Hf4N4SO [No. 65] / WC (remark: doubtful: it includes the strain energy of another functional's geometry) / alloy formation enthalpy from the I4/mmm parent compounds Hf2N2O and Hf2N2S 67.49 meV atom⁻¹